DFT results

triclinic Fe₃(HPO₄)(H₂PO₄)(OH)₆·6H₂O [P1, no. 1] by r2SCAN+U+rVV10 → mean atomic volume 8 Å3/atom
monoclinic Zn₃Be₂O₅ [P2₁, no. 4] by DFT (r2SCAN) → mean atomic volume 10 Å3/atom
tetragonal Ba₂TiSiP₄ [I4̄2d, no. 122] by DFT (r2SCAN) → mean atomic volume 37 Å3/atom
Ni9Ge [P4/mmm] by DFT (r2SCAN) → mean atomic volume 11 Å3/atom
orthorhombic LiSrP [Pnma, no. 62] by DFT (r2SCAN) → mean atomic volume 22 Å3/atom
orthorhombic LaV₃SiBi [Amm2, no. 38] by DFT (r2SCAN) → mean atomic volume 21 Å3/atom
rhombohedral FePd₃GaAl₃ [R3m, no. 160] by DFT (r2SCAN) → mean atomic volume 14 Å3/atom
Sc3InSe6 [Pna21] by r2SCAN+rVV10 → mean atomic volume 25 Å3/atom
monoclinic Se₄Br₂ [C2, no. 5] by r2SCAN+rVV10 → mean atomic volume 29 Å3/atom
orthorhombic SrCr₃Ga₅ [Amm2, no. 38] by DFT (r2SCAN) → mean atomic volume 18 Å3/atom
rhombohedral WMo₂N₆ [R3̄m, no. 166] by DFT (r2SCAN) → mean atomic volume 9 Å3/atom
triclinic Ba₂V₂Se₅ [P1̄, no. 2] by DFT (r2SCAN) → mean atomic volume 30 Å3/atom